Computed values

| Compound | Symmetry | System | Functional | Calculated bandgap energy [eV] |
|---|---|---|---|---|
| Al3As2Sb | P63mc | (10-10) surface, 10.7 Å film | HSE06 | 1.46 |
| Hg2Zn3Te5 | Cm, #8 | (010) facet, 6.6 Å film | LDA | 1.35 |